Computed values

* tantalum hemicarbide (No. 164), Sb on the Ta site: RPBE on r2SCAN geometries (remark: not checked against measurements) solution energy (against bulk Sb and bulk Ta) 4.01 eV